## short-circuited IrO2(101)/wz-AlN(0001)/IrO2(101) heterostructure with each electrode terminated by its O plane, 8 cation planes thick, rutile IrO2 strained to fit the film, single domain, polarized from bottom to top, with one N moved from the film's outermost layer into the electrode at the top interface, one per 50 Å², neutral cell
LDA on r²SCAN+rVV10 geometries results
remark: not checked against measurements; an electrode reconstructed; the vacancy moved or changed its form; the defect is spread over several sites
net energy of relocating that N atom into the electrode: -0.57 eV

## IrAl(110)/w-AlN(0001)/IrAl(110) heterostructure under short-circuit boundary conditions, 8 cation planes thick, CsCl-type IrAl strained to fit the film, abrupt single-domain model, polarized from bottom to top, with one N moved from the film's outermost layer into the electrode at the bottom interface, one per 83 Å², neutral cell
PBEsol on r²SCAN+rVV10 geometries results
remark: not checked against measurements; the electrode is strained by up to 5.8%; an electrode reconstructed
net energy of relocating that N atom into the electrode: 3.27 eV

## short-circuited NiSi2(111)/wz-Al0.67Sc0.33N(0001)/NiSi2(111) heterostructure with each electrode terminated by its Si plane, 8 cation planes thick, ordered alloy with zigzag chains of the rarer cation, fluorite-type NiSi2 strained to fit the film, abrupt single-domain model, polarized from bottom to top, with one N moved from the film's outermost layer into the electrode at the bottom interface, one per 83 Å², neutral cell
PBEsol on r²SCAN+rVV10 geometries results
remark: not checked against measurements; an electrode reconstructed; the defect is spread over several sites
net energy of relocating that N atom into the electrode: 2.45 eV

## MoSi2(110)/w-AlN(0001)/MoSi2(110) heterostructure under short-circuit boundary conditions, 8 cation planes thick, tetragonal MoSi2 strained to fit the film, abrupt single-domain model, polarized from bottom to top, with one N moved from the film's outermost layer into the electrode at the bottom interface, one per 75 Å², neutral cell
PBEsol on r²SCAN+rVV10 geometries results
remark: not checked against measurements; an electrode reconstructed
net energy of relocating that N atom into the electrode: 3.11 eV